Calculated properties

| Compound | System | Functional | Remark | Result |
|---|---|---|---|---|
| gaseous ReO3Me | name: methyltrioxorhenium | ωB97M-V without VV10//ωB97X-D3(BJ) | - | dipole moment 3.07 D |
| dissociative attachment process e + SiF2(NH2) → F + SiF(NH2)⁻ in the gas phase | - | r²SCAN-D4//ωB97X-D3(BJ) | not checked against measurements | thermochemical threshold energy at 0 K 4.93 eV |